Calculated properties

an oxygen vacancy close to the interface between nitrided SiO2 and Si(001) (2.7 Å into the amorphous SiO2 from interface 1, at a site bonded to 2 Si) was studied in DFT-HSE06 (remark: one site in one model; one charge is only metastable; this method missed its lab check; includes rebonding), where its configuration coordinate displacement ΔQ for the +2/0 transition equals 7.3 amu^½ Å. Fe(Ti) in anatase TiO2 (net spin 4 μB at charge +2 and 3 μB at charge +1) was studied in DFT-r2SCAN (remark: the same atoms are lower as another defect; the spin is unsure), where its configuration coordinate displacement ΔQ for the +2/+1 transition equals 1.82 amu^½ Å and its largest single-atom relaxation between charge states +2 and +1 equals 0.18 Å.